Calculated properties

compound  space group  method  result  observed
NbMoBr6  P-31m, no. 162  r2SCAN+U+rVV10  density 4.76 g/cm³; energy above competing phases 87 meV/atom  -
Zn5(ClO4)(NO3)9  P1  r2SCAN+rVV10  density 3.03 g/cm³; energy above competing phases 47 meV/atom; cohesive energy 3.64 eV/atom  -
MoFeB  Pnma, no. 62  r2SCAN  density 8.57 g/cm³; cohesive energy 5.83 eV/atom; states at Fermi level 0.58 per eV per atom  -
alpha-Gd2S3  -  r2SCAN+rVV10  density 6.21 g/cm³; energy above competing phases -51 meV/atom; cohesive energy 5.95 eV/atom  density 6.187 g/cm³ (single crystal, X-ray)
Rh2FeGa  Fm-3m, no. 225  r2SCAN  density 10.25 g/cm³; energy above competing phases -26 meV/atom; cohesive energy 5.14 eV/atom; states at Fermi level 0.98 per eV per atom  -
LaPdAs  P63/mmc  r2SCAN  density 7.90 g/cm³; cohesive energy 5.03 eV/atom; states at Fermi level 0.12 per eV per atom  -
SnNb2O6  C2/c  PBE  density 5.50 g/cm³; energy above competing phases -18 meV/atom; cohesive energy 6.36 eV/atom  -
VCrRh6  P6_3/mmc, no. 194  r2SCAN  density 11.10 g/cm³; energy above competing phases 31 meV/atom; cohesive energy 5.36 eV/atom; states at Fermi level 0.85 per eV per atom  -